First-principles data

At the HISS level, neutral Cu on the Ga site (Cu$_{\mathrm{Ga}}$) (3-fold site) in Ga$_{3}$Cu$_{2}$Zr$_{2}$ [P2$_{1}$/m] (cell size N$_{atoms}$ = 28) shows a density of states within about 0.4 eV of the Fermi level of 0.372 states/eV per atom. At the GGA-PBEsol level, Pd-site Co (Co$_{\mathrm{Pd}}$) in PdRh$_{6}$Ir [P4/mmm] (1 in every 4 substituted) shows a density of states within about 0.4 eV of the Fermi level of 1.291 states/eV per atom, a spin polarisation near the Fermi level of -0.36 %, a net spin moment of the cell of 2.163 μB and a largest spin moment on one atom of 1.669 μB. According to r²SCAN, neutral S on the Cu site (S$_{\mathrm{Cu}}$) in Cr$_{3}$Cu$_{2}$SbS$_{8}$ [R$\bar{3}$m] (cell size N$_{atoms}$ = 28) has a density of states within about 0.4 eV of the Fermi level of 0.255 states/eV per atom, a spin polarisation near the Fermi level of 19.20 %, a net spin moment of the cell of 15.98 μB and a largest spin moment on one atom of 2.789 μB. According to GGA-PBEsol, GaAgSc$_{2}$ [P4/mmm] has a density of states within about 0.4 eV of the Fermi level of 0.763 states/eV per atom.